First-principles data

HSEsol gives a (101̄0)-oriented Sn₂CuAu surface in P3̄m1 (7.3 Å film) (remark: doubtful: it includes the strain energy of another functional's geometry) a surface energy of 0.82 J/m².
TM gives Cd₆S₂Se₃Te in P31m a hole conductivity effective mass (directional harmonic mean) of 0.292 m_e.
r²SCAN predicts that Bi_S (next to 1 Cd and 3 Mg) in Cd₄Mg₃S₄Se₃ in P1 (1 in 8) has a substitution energy E_sub of 3.98 eV.
HISS gives the (101) surface of Hf3Zn2 in P4/mmm (9.5 Å film) a WF of 4.03 eV.
HLE17 gives a (100)-oriented Ag₆Au₂Mn surface in C2/m (11.7 Å film) a net spin moment of 0.49 μ_B/atom.
PBEsol+U+SOC gives a (001) film of ErTiGe (about 8 Å thick, with La for the outermost Er) an electronic DOS in a window of about ±0.2 eV centered on the Fermi energy of 0.931 states/eV per atom, a largest local magnetic moment (spin contribution) of 0.307 μ_B and a magnitude of the largest atomic orbital magnetic moment of 0.006 μ_B.
HSE06 gives L21 SnNi₂Ti an electronic DOS in a window of about ±0.4 eV centered on the Fermi energy of 0.391 states/eV per atom.
HSE06 gives Se_S (site 2 of 3) in a sheet of W₂S₃Te (8.33% Se) a z_max − z_min of the atomic positions of 3.485 Å, an average bond length at the dopant site (3 nearest neighbors) of 2.519 Å and a relative change in area per atom of 0.587 %.
HSE06 gives a (101̄0)-oriented AlAgY surface in P6̄2m (18.6 Å film) an electronic DOS in a window of about ±0.2 eV centered on the Fermi energy of 0.561 states/eV per atom.
PBEsol predicts that Al₃CuCa₂ in P6₃/mmc has a volume per atom of 19.7 Å³/atom.
PBEsol predicts that a (112̄0)-oriented Zn₄RhIrSi₂ surface in P6̄m2 (6.0 Å film) (remark: doubtful) has an electronic DOS in a window of about ±0.2 eV centered on the Fermi energy of 0.475 states/eV per atom.
HSE06 gives a (100)-oriented Ni₂PtMo surface in I4/mmm (7.5 Å film) (remark: doubtful: it includes the strain energy of another functional's geometry) a surface energy of 2.55 J/m².
HSE06 gives chalcopyrite InCuSe₂ a calculated largest energy gap near the Fermi level of 0.779 eV and a calculated energy gap between occupied and unoccupied states of 0.779 eV. Measurements on it find a band gap of 1.0 eV (chalcopyrite, direct).
r²SCAN predicts that Ta_W⁰ in WNbTa₂C₃ in R3m (28-atom cell) has an electronic DOS in a window of about ±0.4 eV centered on the Fermi energy of 0.341 states/eV per atom.
PET-OMat-S (machine-learned potential) predicts that Cd_Fe in Fe₃Ge in Pm3̄m (1 in 24) has a substitution energy E_sub of 1.96 eV.
PBEsol gives a (112̄0)-oriented AlB₃P₂As₂ surface in P3m1 (8.4 Å film) a calculated energy gap of 0.29 eV.
BLYP gives Pd₄Pt₄Mg in I4/mmm (remark: doubtful: it includes the strain energy of another functional's geometry) an E_f of -0.20 eV/atom.
r²SCAN+D3(BJ) gives a two-dimensional crystal of H₄Al₂Si₂O₉ in P1 (2 layers) a calculated smallest direct gap of 2.671 eV.
r²SCAN gives a (100)-oriented CuAg₂Mg surface in I4/mmm (10.0 Å film) an electronic DOS in a window of about ±0.2 eV centered on the Fermi energy of 0.331 states/eV per atom.
PBEsol predicts that Ga₂AlNi₃Gd₃ in Amm2 has an average distance from Ga to its 12 nearest neighbors of 2.896 Å.
PBEsol gives a (112̄0)-oriented GaZnAg₂Sc₄ surface in R3̄m (11.8 Å film) a WF of 3.85 eV.
r²SCAN predicts that Hf_Pu in Zn₂Pu in Fd3̄m (1 in 8) has an electronic DOS in a window of about ±0.4 eV centered on the Fermi energy of 1.069 states/eV per atom, a DOS spin polarization near EF of 52.48 %, a net μ_spin per cell of 39.16 μ_B and a largest local magnetic moment (spin contribution) of 5.181 μ_B.
PBEsol gives Zn₄Ag₈La in I4/mmm a bulk modulus K of 103 GPa.
PBEsol predicts that Pd_Pt (next to 3 Al and 6 Hf) in AlPtHf in P6̄2m (1 in 9) has a unit-cell edge length a of 7.093 Å, a unit-cell edge length c of 3.546 Å, an average bond length at the dopant site (9 nearest neighbors) of 2.754 Å and a per-atom volume change ΔV/V0 of -0.080 %.
HSE06 gives a neutral Cr-on-Co antisite in Cr2Co in I4/mmm (27-atom cell, Co-rich) (remark: doubtful: it includes the strain energy of another functional's geometry) an E_form of -0.20 eV.
HSEsol gives Ag_Cu⁰ in CuAg₄ in I4/mmm (25-atom cell) an electronic DOS in a window of about ±0.4 eV centered on the Fermi energy of 0.222 states/eV per atom.
PET-OMat-S (machine-learned potential) gives Bi₂SrBaO₆ in Cm a volume per atom of 16.7 Å³/atom.
PET-OMAD-S (machine-learned potential) gives a (110)-oriented Ba₄SbBr₅ surface in C2/m (19.0 Å film) a surface energy of 0.29 J/m².
r²SCAN gives Cu_Ir (site 4 of 4) in Ni₂Ir₈V in P1̄ (1 in 24) an electronic DOS in a window of about ±0.4 eV centered on the Fermi energy of 0.942 states/eV per atom.
r²SCAN gives Li8TeS3 in Pm-3m a calculated largest energy gap near the Fermi level of 2.971 eV and a calculated energy gap between occupied and unoccupied states of 2.971 eV.
HISS predicts that V_Zr⁰ (site 1 of 2) in Cr₂Zr₃N₅ in C2/m (30-atom cell) has a net μ_spin per cell of 13.01 μ_B and a largest local magnetic moment (spin contribution) of 2.584 μ_B.
SevenNet-l3i5 (machine-learned potential) predicts that the (100) surface of URu2Si2 in I4/mmm (6.2 Å film) (remark: not the ground state) has a surface energy of 2.03 J/m².